{"compound": "amorphous InGaZnO4 quenched at 3 K/ps", "system": "O atom (bonded to 1 In, 1 Ga and 1 Zn; 2.86 Å from the defect) at an O vacancy holding one H (charge -1; as H on metal; the missing O was bonded to 3 In; nearest metals In at 1.9 Å, In at 1.9 Å, In at 2.0 Å, Zn at 2.9 Å and Ga at 3.5 Å)", "method": "LAK on r2SCAN geometries", "remark": "such values missed their lab check; a learned potential made the glass; metals trap two of the electrons, and in HSE06 such forms are almost never as stable as charge +1; includes a lasting rearrangement of the glass", "¹⁷O QCC (C_Q) [MHz]": 4.60}